r2SCAN run on Zn₅La (P6/mmm) finished: average frequency weighted by the La partial VDOS = 104 cm⁻¹, average frequency weighted by the Zn partial VDOS = 130 cm⁻¹
r2SCAN run on Pr₄Si₃S₁₂ (R3c) finished: average frequency weighted by the Pr partial VDOS = 101 cm⁻¹, average frequency weighted by the Si partial VDOS = 393 cm⁻¹, average frequency weighted by the S partial VDOS = 245 cm⁻¹
r2SCAN+rVV10 run on caesium uranyl chloride (C2/m) finished: average frequency weighted by the Cs partial VDOS = 57 cm⁻¹, average frequency weighted by the U partial VDOS = 129 cm⁻¹, average frequency weighted by the O partial VDOS = 402 cm⁻¹, average frequency weighted by the Cl partial VDOS = 149 cm⁻¹
r2SCAN run on VCu₂KS₄ (Ama2) finished: average frequency weighted by the K partial VDOS = 72 cm⁻¹, average frequency weighted by the Cu partial VDOS = 144 cm⁻¹, average frequency weighted by the V partial VDOS = 320 cm⁻¹, average frequency weighted by the S partial VDOS = 258 cm⁻¹
r2SCAN+rVV10 run on CaPo (Fm-3m) finished: average frequency weighted by the Ca partial VDOS = 151 cm⁻¹, average frequency weighted by the Po partial VDOS = 68 cm⁻¹
r2SCAN run on Zr2Ti2C3 (C2/m) finished: average frequency weighted by the Zr partial VDOS = 208 cm⁻¹, average frequency weighted by the Ti partial VDOS = 284 cm⁻¹, average frequency weighted by the C partial VDOS = 546 cm⁻¹
r2SCAN+U run on O3-sodium chromium oxide (R-3m) finished: average frequency weighted by the Na partial VDOS = 241 cm⁻¹, average frequency weighted by the Cr partial VDOS = 316 cm⁻¹, average frequency weighted by the O partial VDOS = 465 cm⁻¹
r2SCAN run on ZnNi₄Zr (F-43m) finished: average frequency weighted by the Zr partial VDOS = 159 cm⁻¹, average frequency weighted by the Ni partial VDOS = 206 cm⁻¹, average frequency weighted by the Zn partial VDOS = 134 cm⁻¹